Task: estimate the transition-state theory on rev-vdW-DF2//r2SCAN+rVV10 result for the reaction N-H* + MoOF4 → N-MoF4(OH)* on amorphous Si3N4 with 4.3 NH2 and 4.3 NH per nm² (1.16 nm² cell, gas at 10 Pa) (remark: this method missed its lab check on sticking probabilities; a higher saddle may lie on the way; an electron probably moves on adsorption; its edge-sharing tetrahedra may be unusually reactive; one patch of a glass that a learned potential made; the product can fall back, so it assumes a further step that takes 1 s; the saddle may be that of another motion; the slab has a lower form; with estimated vibrations).
Answer: lg(r_net / s⁻¹) per site, competing pathways excluded, T = 150 °C -13.1, lg(r_net / s⁻¹) per site, competing pathways excluded, T = 250 °C -11.7, lg(r_net / s⁻¹) per site, competing pathways excluded, T = 350 °C -11.9 and lg(r_net / s⁻¹) per site, competing pathways excluded, T = 450 °C -12.0

Q: What does transition-state theory on HSE06-D3(BJ)//r2SCAN+rVV10 give for the reaction O-H* + TaCl5 → O-TaCl4* + HCl at a full inhibitor layer of (dimethylamino)trimethylsilane (bound by SiMe3(NMe2) + H* → SiC3H9* + C2H7N; 2.8 per nm²) on a-SiO2 (4.1 OH/nm²) (1.45 nm² cell, gas at 10 Pa) (remark: not checked against measurements; one patch of a glass that a learned potential made; the slab has a lower form; with estimated vibrations)?
A: The lg(r_net / s⁻¹) per site, competing pathways excluded, T = 250 °C is -14.4, the lg(r_net / s⁻¹) per site, competing pathways excluded, T = 400 °C is -10.9 and the lg(r_net / s⁻¹) per site, competing pathways excluded, T = 550 °C is -8.6.